Calculated properties

Ag in Fm-3m, cubic, unsupported nanowire of diameter 1.03 nm with its axis along [110], made, temperature 300 K, axial current flow, 14 atoms in the 1D unit cell by RPBE on rescaled r2SCAN geometries (remark: not checked against measurements) -> ballistic conductance at E − EF = -0.2 eV 9.97 G₀, ballistic conductance at E − EF = -0.1 eV 10.0 G₀, ballistic conductance at E − EF = +0.1 eV 9.96 G₀, ballistic conductance at E − EF = +0.2 eV 9.99 G₀
Pt in Fm-3m, free-standing 1.72 nm diameter [110] nanowire, 43 atoms per repeat, 300 K, current along the wire by r2SCAN on rescaled PBEsol geometries (remark: not checked against measurements; the k-mesh may miscount a channel) -> ballistic conductance 40.0 G₀, ballistic conductance normalised to cross-sectional area 1.31 ×10¹⁵ S/m², ratio of ballistic conductance per cross-sectional area to that of the bulk 0.645, σ/σ_bulk in the constant relaxation time approximation with τ = τ_bulk 0.445
TaN in P-6m2, free-standing 0.87 nm diameter [0001] nanowire, 16 atoms per repeat, as Ta8N8, 300 K, current along the wire by PBEsol on rescaled r2SCAN geometries (remark: not checked against measurements) -> ballistic conductance at E − EF = -0.2 eV 5.70 G₀, ballistic conductance at E − EF = -0.1 eV 5.94 G₀, ballistic conductance at E − EF = +0.1 eV 6.90 G₀, ballistic conductance at E − EF = +0.2 eV 7.14 G₀
Rh in Fm-3m, cubic, unsupported nanowire of diameter 1.21 nm with its axis along [100], made, temperature 300 K, axial current flow, 32 atoms in the 1D unit cell by PBEsol on rescaled r2SCAN geometries (remark: not checked against measurements; functionals differ widely on its moments) -> ballistic conductance at E − EF = -0.2 eV 19.6 G₀, ballistic conductance at E − EF = -0.1 eV 15.8 G₀, ballistic conductance at E − EF = +0.1 eV 19.0 G₀, ballistic conductance at E − EF = +0.2 eV 19.5 G₀
Ni1 Si1 in Pnma, orthorhombic, unsupported nanowire of diameter 1 nm with its axis along [010], made, 22 atoms per unit cell, composition Ni11Si11, T = 300 K, transport along the wire axis by r2SCAN meta-GGA (remark: not checked against measurements; another spin state competes) -> ballistic conductance at E − EF = -0.2 eV 6.17 G₀, ballistic conductance at E − EF = -0.1 eV 6.86 G₀, ballistic conductance at E − EF = +0.1 eV 5.94 G₀, ballistic conductance at E − EF = +0.2 eV 6.49 G₀
Au in Fm-3m, cubic, unsupported nanowire of diameter 0.73 nm with its axis along [110], made, temperature 300 K, axial current flow, 7 atoms in the 1D unit cell by r2SCAN meta-GGA (remark: not checked against measurements) -> ballistic conductance 5.03 G₀, ballistic conductance normalised to cross-sectional area 0.925 ×10¹⁵ S/m², ratio of ballistic conductance per cross-sectional area to that of the bulk 1.02, σ/σ_bulk in the constant relaxation time approximation with τ = τ_bulk 1.10
MoP in P-6m2, free-standing 0.96 nm diameter [0001] nanowire, 16 atoms per repeat, as Mo8P8, 300 K, current along the wire by RPBE on rescaled r2SCAN geometries (remark: not checked against measurements; functionals differ widely on its moments) -> ballistic conductance 4.54 G₀, ballistic conductance normalised to cross-sectional area 0.479 ×10¹⁵ S/m², ratio of ballistic conductance per cross-sectional area to that of the bulk 0.650, σ/σ_bulk in the constant relaxation time approximation with τ = τ_bulk 0.244, percentage of ballistic conductance carried by majority-spin electrons 49 %
Si2 W1 in I4/mmm, tetragonal, unsupported nanowire of diameter 1.26 nm with its axis along [100], made, 30 atoms per unit cell, composition W10Si20, T = 300 K, transport along the wire axis by r2SCAN meta-GGA (remark: not checked against measurements; another spin state competes) -> ballistic conductance at E − EF = -0.2 eV 7.19 G₀, ballistic conductance at E − EF = -0.1 eV 6.85 G₀, ballistic conductance at E − EF = +0.1 eV 6.72 G₀, ballistic conductance at E − EF = +0.2 eV 7.37 G₀
Rh1 Si1 in P2_13, cubic, unsupported nanowire of diameter 0.64 nm with its axis along [111], made, 20 atoms per unit cell, composition Rh10Si10, T = 300 K, transport along the wire axis by RPBE on rescaled r2SCAN geometries (remark: not checked against measurements) -> ballistic conductance at E − EF = -0.2 eV 3.19 G₀, ballistic conductance at E − EF = -0.1 eV 1.74 G₀, ballistic conductance at E − EF = +0.1 eV 1.16 G₀, ballistic conductance at E − EF = +0.2 eV 0.684 G₀
Al2 Cu1 in I4/mcm, tetragonal, unsupported nanowire of diameter 1.35 nm with its axis along [110], made, 84 atoms per unit cell, composition Al56Cu28, T = 300 K, transport along the wire axis by PBEsol on rescaled r2SCAN geometries (remark: not checked against measurements; the k-mesh may miscount a channel) -> ballistic conductance at E − EF = -0.2 eV 6.69 G₀, ballistic conductance at E − EF = -0.1 eV 6.79 G₀, ballistic conductance at E − EF = +0.1 eV 9.36 G₀, ballistic conductance at E − EF = +0.2 eV 7.35 G₀
Al3 Sc1 in Pm-3m, cubic, unsupported nanowire of diameter 0.47 nm with its axis along [110], made, 6 atoms per unit cell, composition Al4Sc2, T = 300 K, transport along the wire axis by PBEsol on rescaled r2SCAN geometries (remark: not checked against measurements) -> ballistic conductance 2.28 G₀, ballistic conductance normalised to cross-sectional area 1.00 ×10¹⁵ S/m², ratio of ballistic conductance per cross-sectional area to that of the bulk 1.74, σ/σ_bulk in the constant relaxation time approximation with τ = τ_bulk 0.817
Nb1 P1 in I4_1md, tetragonal, unsupported nanowire of diameter 0.78 nm with its axis along [100], made, 10 atoms per unit cell, composition Nb5P5, T = 300 K, transport along the wire axis by PBEsol + non-self-consistent spin-orbit coupling on rescaled r2SCAN geometries (remark: not checked against measurements) -> ballistic conductance 3.28 G₀, ballistic conductance normalised to cross-sectional area 0.538 ×10¹⁵ S/m², ratio of ballistic conductance per cross-sectional area to that of the bulk 9.24, σ/σ_bulk in the constant relaxation time approximation with τ = τ_bulk 8.32
Si1 Ti1 in Pnma, orthorhombic, unsupported nanowire of diameter 0.56 nm with its axis along [010], made, 6 atoms per unit cell, composition Ti3Si3, T = 300 K, transport along the wire axis by PBEsol on rescaled r2SCAN geometries (remark: not checked against measurements) -> ballistic conductance at E − EF = -0.2 eV 1.97 G₀, ballistic conductance at E − EF = -0.1 eV 1.93 G₀, ballistic conductance at E − EF = +0.1 eV 1.31 G₀, ballistic conductance at E − EF = +0.2 eV 1.54 G₀
Al1 Ti1 in P4/mmm, tetragonal, unsupported nanowire of diameter 0.63 nm with its axis along [001], made, indices of the four-atom cell, 8 atoms per repeat, as Al4Ti4, 300 K, current along the wire by PBEsol on rescaled r2SCAN geometries (remark: not checked against measurements) -> ballistic conductance at E − EF = -0.2 eV 3.03 G₀, ballistic conductance at E − EF = -0.1 eV 2.30 G₀, ballistic conductance at E − EF = +0.1 eV 3.20 G₀, ballistic conductance at E − EF = +0.2 eV 3.94 G₀
Os in P6_3/mmc, hexagonal, unsupported nanowire of diameter 0.64 nm with its axis along [0001], made, temperature 300 K, axial current flow, 10 atoms in the 1D unit cell by r2SCAN meta-GGA (remark: not checked against measurements; magnetic here, unlike the bulk, perhaps spuriously; functionals differ widely on its moments) -> ballistic conductance at E − EF = -0.2 eV 6.16 G₀, ballistic conductance at E − EF = -0.1 eV 6.09 G₀, ballistic conductance at E − EF = +0.1 eV 5.17 G₀, ballistic conductance at E − EF = +0.2 eV 5.74 G₀
N1 Zr1 in Fm-3m, cubic, unsupported nanowire of diameter 0.43 nm with its axis along [110], made, 4 atoms per unit cell, composition Zr2N2, T = 300 K, transport along the wire axis by PBEsol on rescaled r2SCAN geometries (remark: not checked against measurements; gapped, so only thermal carriers conduct and the value is very unsure) -> ballistic conductance 0.0479 G₀, ballistic conductance normalised to cross-sectional area 0.0253 ×10¹⁵ S/m², ratio of ballistic conductance per cross-sectional area to that of the bulk 0.0221, σ/σ_bulk in the constant relaxation time approximation with τ = τ_bulk 0.0044